Calculated properties

Compound, Space group, System, Method, Result
rhombohedral ScHfSb2, "R-3m, rhombohedral", -, r²SCAN, ratio of absorption cross-section to particle volume for a small sphere suspended in water at wavelengths of 400 to 700 nm 13 μm²/μm³; ratio of absorption cross-section to particle volume for a small sphere suspended in water at wavelengths of 700 to 1350 nm 8.7 μm²/μm³
monoclinic Na3AgZr2Se6, "C2/m, monoclinic", -, r²SCAN, Ag 4d electron count per atom (filled states) 9.9; band center ε_4d − E_VBM of occupied Ag states -3.01 eV; Zr 4d electron count per atom (filled states) 2.6; Se 4p electron count per atom (filled states) 4.9; band center ε_4p − E_VBM of occupied Se states -2.43 eV
monoclinic K2ZrGe2O6, "C2/m, monoclinic", -, HSE06, calculated minimum vertical gap between the valence and conduction bands 4.99 eV; bandgap calculated with spin–orbit coupling (SOC) 4.81 eV
tetragonal Ta5W4Au, "P4/mmm, tetragonal", -, r²SCAN, N_5d(E_F) of Ta in states/(eV·Ta atom) 0.83; N_5d(E_F) of W in states/(eV·W atom) 0.68; N_5d(E_F) of Au in states/(eV·Au atom) 0.38
hexagonal Zr3Cu2Zn3, "P-62m, hexagonal", -, r²SCAN, unscreened plasma frequency 3.04 eV; r.m.s. Fermi speed 2.55 ×10⁵ m/s; ρ_0 × λ 14.2 ×10⁻¹⁶ Ω m²; minimum plasma frequency 1.88 eV; largest intraband plasma frequency 4.54 eV; ρλ along the most favorable axis 6.51 ×10⁻¹⁶ Ω m²
tetragonal LaY2Mg, "P4/mmm, tetragonal", -, r²SCAN, bulk modulus 35 GPa
LaSbO3, R3m, -, HSE06, calculated minimum vertical gap between the valence and conduction bands 4.91 eV; bandgap calculated with spin–orbit coupling (SOC) 4.75 eV; calculated direct band gap with SOC 4.89 eV
orthorhombic Al2TeO6, "Pnnm, orthorhombic", -, HSE06, calculated band gap 5.0 eV
trigonal Ca2RhC2, "P-3m1, trigonal", -, r²SCAN, "optical dielectric constant (real part, 633 nm) 6.8; optical dielectric constant (imaginary part, 633 nm) 9.8"
Cs3Nb2OCl10, I4/mmm, -, r²SCAN+rVV10, V/N 30 Å³ per atom
tetragonal RbTl(SH)2, "I4/m, tetragonal", -, r²SCAN, average partial charge on rubidium by Bader partitioning 0.83 e; average partial charge on thallium by Bader partitioning 0.59 e; average partial charge on hydrogen by Bader partitioning -0.06 e; average partial charge on sulfur by Bader partitioning -0.65 e
orthorhombic Co3Au2Ga8, "Cmmm, orthorhombic", -, r²SCAN, heat of formation -0.2 eV/atom
orthorhombic SrZn2GaSi, "Imm2, orthorhombic", -, r²SCAN, average partial charge on strontium by Bader partitioning 1.36 e; average partial charge on zinc by Bader partitioning -0.19 e; average partial charge on gallium by Bader partitioning -0.12 e; average partial charge on silicon by Bader partitioning -0.86 e
triclinic Li2MnCr2Ti2(PO4)6, "P-1, triclinic", -, r²SCAN+U, principal EFG component V_zz at the Ti site -1.09 ×10²¹ V/m²; asymmetry parameter η of the Ti EFG tensor 0.38; abs(C_Q) for Ti 6.54 MHz; highest zero-field quadrupole resonance frequency of the Ti nuclei 1.38 MHz
tetragonal Sr2ScPd4Sn3, "P-4m2, tetragonal", -, r²SCAN, principal EFG component V_zz at the Sr site 1.94 ×10²¹ V/m²; asymmetry parameter η of the Sr EFG tensor 0.36; abs(C_Q) for Sr 14.3 MHz; highest zero-field quadrupole resonance frequency of the Sr nuclei 2.35 MHz; principal EFG component V_zz at the Sc site 3.39 ×10²¹ V/m²; asymmetry parameter η of the Sc EFG tensor 0.00
orthorhombic Ta3W2Mo3, "Immm, orthorhombic", -, r²SCAN, worst-axis ρ_0λ 14.1 ×10⁻¹⁶ Ω m²
cubic V6IrPd, "Pm-3, cubic", -, r²SCAN, reflectance at a wavelength of 450 nm 62 %; reflectance at a wavelength of 550 nm 67 %; reflectance at a wavelength of 633 nm 69 %; reflectance at a wavelength of 650 nm 70 %
monoclinic Ho2Te4O11, "C2/c, monoclinic", -, r²SCAN, hole effective mass at 5° from the c axis 1.1 m₀; hole effective mass along b 5.4 m₀; m_h at 5° to the (100) plane normal 6.4 m₀
SrMnIrGe2, I-4m2, -, r²SCAN, DOS at the Fermi level (SOC included) 0.37 per eV per atom
hexagonal Ba2AgAuP2, "P-6m2, hexagonal", -, r²SCAN+rVV10, CIE L* 72; a* (CIELAB colour) -7; CIELAB b* 5; chroma C* 9
orthorhombic La2RuAu, "Amm2, orthorhombic", Ru-99 Mossbauer data, r²SCAN, Ru IS vs. Ru metal -0.37 mm/s; nuclear quadrupole coupling constant of ruthenium 0.35 mm/s; principal EFG component V_zz at the Ru site 4.48 ×10²¹ V/m²; asymmetry parameter η of the Ru EFG tensor 0.89
triclinic C12H11N3O3, "P-1, triclinic", -, HSE06, calculated minimum vertical gap between the valence and conduction bands 2.87 eV; bandgap calculated with spin–orbit coupling (SOC) 2.84 eV
orthorhombic Hg2AlSbCl4, "Pbcn, orthorhombic", -, r²SCAN+rVV10, heat of formation -1.2 eV/atom
orthorhombic Y6FeAs2, "Pmc21, orthorhombic", -, r²SCAN, calculated band gap 0.0 eV